Simulation summary

hcp Ru asymmetric 70° GB (10 -6 -4 1)/(8 -6 -2 -9) with interstitial H, site ranked 2 of 112 from the most stable by a learned potential, 0.99 solute atoms per nm²
functional: RPBE
remark: not checked against measurements
E_seg relative to the most stable site in bulk Ru (negative if bound): -0.30 eV